DFT results

At the r²SCAN+rVV10 level, Hg₄Te₃Se (210) [No. 31] shows an E_surf of 0.22 J/m^2.

According to r²SCAN+rVV10, silver hexafluorotantalate (001) [No. 132] (remark: perhaps lowered by a distortion) has an E_surf of 0.30 J/m^2.

At the DFT (r2SCAN) level, Ti₁₀Ga₃Sb₃ (111) [No. 42] shows an E_surf of 1.60 J/m^2.

According to DFT-PBEsol, Ca₂Zn₇Al (100) [No. 115] has an E_surf of 1.08 J/m^2.

According to DFT (r2SCAN), Ta₂V₂C₃ (311̄) [No. 12] has an E_surf of 2.09 J/m^2.

At the DFT (r2SCAN) level, AgMg₂AlSe₄ (010) [No. 31] shows an E_surf of 0.44 J/m^2.

At the DFT (r2SCAN) level, Fe₄Ni₅Zn (110) [No. 47] shows an E_surf of 2.11 J/m^2.

At the DFT (r2SCAN) level, the (20-21) surface of ZnSc3N2 [P63/mmc] (remark: perhaps lowered by a distortion) shows an E_surf of 1.33 J/m^2.

According to r²SCAN+rVV10, TiP-type HfAs (101̄1) has an E_surf of 1.61 J/m^2.

At the DFT (r2SCAN) level, Co₃Ni₂ (011̄8) [No. 166] shows an E_surf of 2.42 J/m^2.

At the DFT (r2SCAN) level, Zr₃Cr₂Ga₆ (111) [No. 59] shows an E_surf of 1.68 J/m^2.

At the DFT (r2SCAN) level, Re₂Be (111) [No. 140] shows an E_surf of 3.88 J/m^2.

At the DFT (r2SCAN) level, the (111) surface of Zr6Cu7Zn16 [Fm-3m] shows an E_surf of 1.66 J/m^2.

According to DFT (r2SCAN), Ta₅Ga₃ (213) [No. 140] has an E_surf of 2.40 J/m^2.

According to r²SCAN+rVV10, HgSbP (010) [No. 5] (remark: perhaps lowered by a distortion) has an E_surf of 0.55 J/m^2.

According to DFT (r2SCAN), YVFe₁₁ (100) [No. 44] has an E_surf of 2.21 J/m^2.

According to r²SCAN+rVV10, HgCdSeS (101̄4) [No. 160] has an E_surf of 0.45 J/m^2.

At the DFT (r2SCAN) level, Ni₇As (211) [No. 225] shows an E_surf of 2.04 J/m^2.

At the DFT (r2SCAN) level, ScMoSi (101) [No. 62] shows an E_surf of 1.94 J/m^2.

At the DFT (r2SCAN) level, the (10-10) surface of Ti2Sn [P63/mmc] shows an E_surf of 1.68 J/m^2.

According to DFT (r2SCAN), CoSeS (100) [No. 198] has an E_surf of 0.48 J/m^2.

According to DFT (r2SCAN), magnesium aluminate spinel (100) (remark: may be polar) has an E_surf of 2.47 J/m^2. In experiments on MgAl2O4 (spinel, Fd-3m), the mean surface energy is 1.8 J/m² (surface enthalpy, average over faces, derived indirectly, oxide melt solution calorimetry).

At the DFT (r2SCAN) level, Y₄Al₄O₁₁ (010) [No. 1] shows an E_surf of 1.59 J/m^2.

At the r²SCAN+U level, the (100) surface of NaDyTi2O6 [Imm2] shows an E_surf of 1.26 J/m^2.